Simulation summary

When TaNbCN (#157) is calculated with r²SCAN, the phonon-limited basal-plane resistivity at 300 K is 56.05 μΩ-cm, the c-axis electron-phonon resistivity at 300 K is 71.22 μΩ-cm, the λ is 0.723 and the electronic mean free path at T = 300 K is 3.852 nm.

We ran HSE on Al2InN3 (#119) (at 5 GPa) and found that its calculated band-gap energy is 3.1 eV.

We ran GGA-PBEsol on NiPdAg2O4 (P2/m) and found that its Debye temperature from elastic constants is 319.1 K.

We ran GGA-PBEsol on In2Bi2S (#166) and found that its calculated density is 8.430 g cm⁻³, its nearest-neighbor distance averaged over all atoms is 2.918 Å, its cell length a is 3.519 Å, its lattice parameter c is 37.45 Å and its ⟨d⟩ from the Bi site to its 3 NNs is 2.887 Å.